Task: estimate the DD-r2SCANH with spin-orbit coupling result for LiAsTeO6 [P4_2nm, #102].
Answer: theoretical energy band gap 3.65 eV

Task: estimate the r2SCAN+rVV10 result for Sr8Sn8HF31 [P1].
Answer: theoretical energy band gap 3.91 eV